Fe5CoPd2Ni2 in P4/mmm (-2% biaxial strain in the (001) plane) was studied in HSE06 (remark: doubtful: the cell isn't fully relaxed), where its calculated band gap equals 0.00 eV.

ordered RuCu2Al2.5In1.5 in No. 5 was studied in PET-OMat-S (machine-learned potential), where its bulk modulus equals 104 GPa.

Within rVV10, As1 Br1 S1 in No. 2 (remark: without LO-TO splitting) is found to have a highest zone-center phonon frequency of 309 cm⁻¹.

Ga1 Sb2 Se1 in No. 12 was studied in LDA (remark: doubtful: it includes the strain energy of another functional's geometry), where its formation energy equals -0.13 eV per atom.

Within PET-OMAD-S (machine-learned potential), B4 N1 P2 Sb1 in No. 156 is found to have a lowest optical phonon at the zone centre (negative if imaginary) of 83.16 cm⁻¹.

Within PBEsol, Y2Mo2O7 pyrochlore (+2% biaxial strain in the (001) plane, other dimensions held) is found to have a density of states within about 0.4 eV of the Fermi level of 0.307 states/eV per atom, a spin polarisation near the Fermi level of 86.41 %, a largest spin moment on one atom of 1.697 μB, an energy relative to the unstrained cell of 12.60 meV/atom and a mean in-plane stress, positive in tension of 8.419 GPa.

Within PET-OMat-S (machine-learned potential), the La-Ni-Sn compound LaNiSn2 in No. 63 (-0.8% biaxial strain in the (001) plane) is found to have an energy relative to the unstrained cell of 1.256 meV/atom and a mean in-plane stress, positive in tension of -1.061 GPa.

Within r2SCAN+D3(BJ), C10H5Cl2NO2 in No. 2 (at 3 GPa) (remark: doubtful) is found to have a mean electron effective mass of 4.18 electron masses.

Within r2SCAN, K1 O4 Se1 in No. 2 (+1.5% uniaxial strain along [100]) is found to have a volume of 17.1 Å³ per atom.

ordered PtS1.6Se0.4 in No. 164 (at 1 GPa) was studied in rev-vdW-DF2, where its volume equals 18.1 Å³ per atom.

C24H16S2 in No. 14 was studied in LDA, where its calculated smallest direct gap equals 1.894 eV.

tetragonal TiIr (-2.4% uniaxial strain along [001]) was studied in vdW-DF-cx, where its density of states within about 0.2 eV of the Fermi level equals 0.978 states/eV per atom, its mean Fermi velocity equals 4.148 10⁵ m/s and its uniaxial stress, positive in tension equals -4.960 GPa.